Relaxed structures from a DFT study of these cases:
- perovskite CaTiO3 with 1 Pb for Ca in 8 formula units; stress-free
- perovskite PbTiO3; stress-free

They can include metastable forms, forms that only their symmetry keeps from distorting, and reference structures, such as a clean host or a free molecule. Many lattices were held, and may come from another functional. Learned potentials proposed many of the starting structures, and made any amorphous part.

A crystal, started in the perovskite structure (Ca7PbTi8O24), loosely relaxed in PBEsol with the lattice free:
{"group": "Pmm2", "cell": {"a": 7.619, "b": 7.633, "c": 7.755}, "sites": [["Ca", "1a", 0, 0, 0.4979], ["Ca", "1a", 0, 0, 0.9501], ["Ca", "1b", 0, 0.5, 0.4772], ["Ca", "1b", 0, 0.5, 0.9705], ["Ca", "1c", 0.5, 0, 0.0169], ["Ca", "1d", 0.5, 0.5, 0.4462], ["Ca", "1d", 0.5, 0.5, 0.997], ["O", "2e", 0.2106, 0, 0.7204], ["O", "2e", 0.277, 0, 0.2822], ["O", "2f", 0.2147, 0.5, 0.2239], ["O", "2f", 0.2736, 0.5, 0.8055], ["O", "2g", 0, 0.2296, 0.3078], ["O", "2g", 0, 0.2903, 0.7261], ["O", "2h", 0.5, 0.2178, 0.8013], ["O", "2h", 0.5, 0.2797, 0.2151], ["O", "4i", 0.2087, 0.2152, 0.007], ["O", "4i", 0.2858, 0.2907, 0.5084], ["Pb", "1c", 0.5, 0, 0.5081], ["Ti", "4i", 0.2419, 0.2481, 0.2373], ["Ti", "4i", 0.2538, 0.2565, 0.7407]]}

A crystal, started in the perovskite structure (Ca7PbTi8O24), relaxed in PBEsol with the lattice free:
{"group": "Pm", "cell": {"a": 7.651, "b": 7.625, "c": 7.665, "beta": 90.82}, "sites": [["Ca", "1a", 0.4759, 0, 0.5173], ["Ca", "1a", 0.4801, 0, 0.0299], ["Ca", "1a", 0.9729, 0, 0.0172], ["Ca", "1a", 0.9798, 0, 0.5268], ["Ca", "1b", 0.0233, 0.5, 0.9854], ["Ca", "1b", 0.5109, 0.5, 0.9794], ["Ca", "1b", 0.5198, 0.5, 0.4845], ["O", "1a", 0.2198, 0, 0.1994], ["O", "1a", 0.3042, 0, 0.7792], ["O", "1a", 0.7216, 0, 0.7075], ["O", "1a", 0.8008, 0, 0.2733], ["O", "1b", 0.2157, 0.5, 0.7335], ["O", "1b", 0.2878, 0.5, 0.286], ["O", "1b", 0.7018, 0.5, 0.2232], ["O", "1b", 0.7815, 0.5, 0.7945], ["O", "2c", 0.0007, 0.2855, 0.2031], ["O", "2c", 0.0029, 0.2098, 0.7865], ["O", "2c", 0.2161, 0.2048, 0.4979], ["O", "2c", 0.2931, 0.2842, 0.999], ["O", "2c", 0.5007, 0.2047, 0.2853], ["O", "2c", 0.5018, 0.2909, 0.7089], ["O", "2c", 0.7081, 0.2103, 0.9979], ["O", "2c", 0.7799, 0.2763, 0.4981], ["Pb", "1b", 0.0083, 0.5, 0.4892], ["Ti", "2c", 0.244, 0.2478, 0.2534], ["Ti", "2c", 0.2491, 0.2467, 0.7578], ["Ti", "2c", 0.7423, 0.2485, 0.7549], ["Ti", "2c", 0.7435, 0.2474, 0.2518]]}

A crystal, started in the perovskite structure (Ca7PbTi8O24), relaxed in r2SCAN+rVV10 with the lattice free:
{"group": "Pm", "cell": {"a": 7.656, "b": 7.64, "c": 7.671, "beta": 90.68}, "sites": [["Ca", "1a", 0.4779, 0, 0.5165], ["Ca", "1a", 0.4814, 0, 0.0283], ["Ca", "1a", 0.9747, 0, 0.0161], ["Ca", "1a", 0.9808, 0, 0.5253], ["Ca", "1b", 0.0221, 0.5, 0.9861], ["Ca", "1b", 0.5104, 0.5, 0.9812], ["Ca", "1b", 0.5183, 0.5, 0.4853], ["O", "1a", 0.22, 0, 0.2007], ["O", "1a", 0.3019, 0, 0.7792], ["O", "1a", 0.7215, 0, 0.7096], ["O", "1a", 0.7988, 0, 0.2729], ["O", "1b", 0.2167, 0.5, 0.7331], ["O", "1b", 0.2871, 0.5, 0.2848], ["O", "1b", 0.7031, 0.5, 0.2239], ["O", "1b", 0.7804, 0.5, 0.7932], ["O", "2c", 0.0003, 0.2844, 0.2039], ["O", "2c", 0.0024, 0.2112, 0.7861], ["O", "2c", 0.2163, 0.2059, 0.4979], ["O", "2c", 0.2921, 0.2835, 0.9989], ["O", "2c", 0.5004, 0.206, 0.2849], ["O", "2c", 0.5014, 0.2895, 0.7094], ["O", "2c", 0.7082, 0.2117, 0.998], ["O", "2c", 0.7793, 0.2752, 0.4982], ["Pb", "1b", 0.0076, 0.5, 0.4905], ["Ti", "2c", 0.245, 0.2477, 0.2531], ["Ti", "2c", 0.2498, 0.2469, 0.7572], ["Ti", "2c", 0.7429, 0.2484, 0.755], ["Ti", "2c", 0.7446, 0.2477, 0.2516]]}

A crystal, started in the perovskite structure (Ca7PbTi8O24), relaxed in LDA with the lattice free:
{"group": "Pm", "cell": {"a": 7.57, "b": 7.554, "c": 7.588, "beta": 90.89}, "sites": [["Ca", "1a", 0.4764, 0, 0.5176], ["Ca", "1a", 0.4802, 0, 0.0313], ["Ca", "1a", 0.9726, 0, 0.0172], ["Ca", "1a", 0.9794, 0, 0.5271], ["Ca", "1b", 0.0274, 0.5, 0.9844], ["Ca", "1b", 0.5127, 0.5, 0.9753], ["Ca", "1b", 0.5237, 0.5, 0.4832], ["O", "1a", 0.2176, 0, 0.1986], ["O", "1a", 0.3054, 0, 0.7814], ["O", "1a", 0.7202, 0, 0.7068], ["O", "1a", 0.8006, 0, 0.2744], ["O", "1b", 0.2136, 0.5, 0.7338], ["O", "1b", 0.287, 0.5, 0.2894], ["O", "1b", 0.6985, 0.5, 0.2223], ["O", "1b", 0.7818, 0.5, 0.7971], ["O", "2c", 0.0012, 0.2089, 0.7877], ["O", "2c", 0.214, 0.2031, 0.4996], ["O", "2c", 0.2926, 0.2862, 0.0004], ["O", "2c", 0.4987, 0.2035, 0.2868], ["O", "2c", 0.5004, 0.2928, 0.7087], ["O", "2c", 0.7053, 0.209, 0.9985], ["O", "2c", 0.7786, 0.2776, 0.4987], ["O", "2c", 0.9985, 0.2865, 0.2025], ["Pb", "1b", 0.0101, 0.5, 0.4872], ["Ti", "2c", 0.2478, 0.2476, 0.2524], ["Ti", "2c", 0.2516, 0.2468, 0.7554], ["Ti", "2c", 0.7453, 0.2485, 0.7542], ["Ti", "2c", 0.7465, 0.2482, 0.2493]]}
